monoclinic In3NPSb (space group Cm, no. 8) by r²SCAN → B_0 63 GPa
monoclinic V3SnO8 (space group P2, no. 3), Ta substitutional on vanadium (site 2 of 3), 1 out of 6 by HSEsol → net spin magnetic moment per cell 6 μB, highest spin magnetic moment among all atomic sites 1.783 μB
cubic NbMnFeAl (space group F-43m, no. 216), neutral Al-on-Nb antisite defect, 32-atom supercell, referenced to the pure elements by optB86b-vdW (remark: doubtful: it includes the strain energy of another functional's geometry) → formation energy E_f 0.21 eV
monoclinic TiAu4 (space group C2/m, no. 12), Li substitutional on Ti, 1 out of 6 by HSE03 → mean density of states in a window of roughly ±0.4 eV centred on E_F 0.273 states/eV per atom
Cs2Li3GaO4 (space group Ibam), Mn substituting for Li (site 2 of 2), 1 in 12 by r2SCAN+rVV10 → net spin magnetic moment per cell 4.032 μB, highest spin magnetic moment among all atomic sites 3.690 μB
tetragonal Ti5In2Bi (space group I4/mmm, no. 139), (100) facet, film 6.3 angstroms in thickness by r2SCAN+rVV10 → surface formation energy 1.59 J m-2
monoclinic Mn4GaAl5 (space group C2/m, no. 12), (100) facet, film 17.7 angstroms in thickness by HSE06 → mean density of states in a window of roughly ±0.2 eV centred on E_F 0.349 states/eV per atom, spin polarization around the Fermi energy -23.17 %, highest spin magnetic moment among all atomic sites 4.299 μB
monoclinic Ga4Al4N7P (space group Cm, no. 8) by TASK → calculated widest gap in the density of states around E_F 0.877 eV, calculated HOMO-LUMO gap 0.877 eV
tetragonal LaPt2ZnSi (space group P4/nmm, no. 129), (100) facet, film 8.4 angstroms in thickness by r2SCAN+SOC → WF 3.67 eV
beta-CuCNS (space group P63mc, no. 186), Ni substitutional on Cu, 1 out of 8 by PBEsol+U → net spin magnetic moment per cell 1 μB, highest spin magnetic moment among all atomic sites 0.873 μB
monoclinic InGa2AlSe6 (space group C2/c, no. 15), (001) facet, film 9.8 angstroms in thickness by r²SCAN → electron affinity 4.69 eV
KRhTe2 (space group R3m), (11-20) surface, 4.1 Å film by PBEsol → WF 3.63 eV
W2Mo (space group I4/mmm), (110) surface, 11.1 Å film by PBEsol → surface formation energy 3.47 J m-2
RbLiSe (space group P4/nmm), neutral H interstitial, 24-atom cell, from the pure elements by PBEsol+D3(BJ) (remark: doubtful: it includes the strain energy of another functional's geometry) → formation energy E_f 1.92 eV
tetragonal Pt2Pd9Ag (space group P4/mmm, no. 123), neutral Pt monovacancy, 24 atoms/cell by HSE06 → mean density of states in a window of roughly ±0.4 eV centred on E_F 1.061 states/eV per atom
tetragonal Sc3Ni2Ga (space group P4/mmm, no. 123), (110) facet, film 11.2 angstroms in thickness by PBEsol → mean density of states in a window of roughly ±0.2 eV centred on E_F 0.767 states/eV per atom
Cu2GeS3 (space group Imm2), P substituting for S (next to 3 Cu and 1 Ge), 1 in 15 by r2SCAN+D3(BJ)-ATM → mean density of states in a window of roughly ±0.4 eV centred on E_F 0.198 states/eV per atom
monoclinic La2TaNbO8 (space group P2, no. 3), Zr substitutional on La (site 1 of 2), 1 out of 4 by GAM (remark: doubtful) → ΔE_sub 2.90 eV
Ba4SSe3 (space group R-3m), (11-20) surface, 9.2 Å film by HSE06 → calculated bandgap 2.85 eV
sphalerite zinc telluride, S substitutional on Te, 3.7% S doping by vdW-DF-cx → calculated widest gap in the density of states around E_F 1.097 eV, calculated HOMO-LUMO gap 1.097 eV [measured: undoped ZnTe (F-43m): band gap = 2.26 eV (298 K)]
monoclinic SnPtS2Se2 (space group C2, no. 5), Fe substitutional on Sn, 1 out of 4 by r²SCAN → calculated widest gap in the density of states around E_F 0.215 eV, calculated HOMO-LUMO gap 0.215 eV
monoclinic Fe2Pt2Ni5 (space group C2/m, no. 12), (001) facet, film 6.2 angstroms in thickness by PBEsol → net magnetization 1.11 μB per atom
WMnPd14 (space group P4/mmm) by PBEsol → mean density of states in a window of roughly ±0.4 eV centred on E_F 1.071 states/eV per atom, spin polarization around the Fermi energy 3.05 %, highest spin magnetic moment among all atomic sites 3.830 μB
Ba3Au4Cu2 (space group C2/m) by optB88-vdW → mean density of states in a window of roughly ±0.2 eV centred on E_F 0.386 states/eV per atom
monoclinic Ba4SiCl4 (space group C2/m, no. 12), (110) facet, film 13.2 angstroms in thickness by r2SCAN+D3(BJ)-ATM → electron affinity 1.88 eV
cubic CaMgGa2 (space group Fm-3m, no. 225), Mn substitutional on Mg, 1 out of 8 by SOGGA → ΔE_sub 1.11 eV
Sc4AsSbBi2 (space group P2/m) by PBEsol → mean density of states in a window of roughly ±0.4 eV centred on E_F 0.265 states/eV per atom
monoclinic Ag6P2TeS7 (space group Pm, no. 6) by PBEsol+D3 (remark: doubtful: it includes the strain energy of another functional's geometry) → formation energy referenced to the Pmn21 phases of Ag3PS4 and Ag3PTe4 9.965 meV/atom
monoclinic Sn2BiSbTe5 (space group Cm, no. 8), (010) facet, film 12.4 angstroms in thickness by rSCAN → calculated bandgap 0.66 eV
tetragonal YScAs (space group P4/nmm, no. 129), (101) facet, film 14.4 angstroms in thickness by HSE06 → mean density of states in a window of roughly ±0.2 eV centred on E_F 0.694 states/eV per atom
Cu3O2F2 (space group P21/c), (010) surface, 6.0 Å film by WC → mean density of states in a window of roughly ±0.2 eV centred on E_F 0.469 states/eV per atom, spin polarization around the Fermi energy -39.48 %, highest spin magnetic moment among all atomic sites 0.483 μB
tetragonal RhCu4Zn5 (space group P4/mmm, no. 123), (101) facet, film 8.7 angstroms in thickness by HSE06 → mean density of states in a window of roughly ±0.2 eV centred on E_F 0.296 states/eV per atom